Within DFT-PBEsol, the band of the Si-O stretch of OH bonded to Si (mixed with the bend of OH bonded to Si; motion of the slab's own bonds; 8 modes per cell) at the reacting site before the step O-H* + HfBr4 → O-HfBr3* + HBr on (101) surface of α-cristobalite SiO2 with 4.9 Q³ silanols/nm² (1.6 nm² supercell) (remark: not checked against measurements; rough, from few k-points) is found to have an infrared intensity (per cell, summed over both in-plane directions) of 960 km/mol.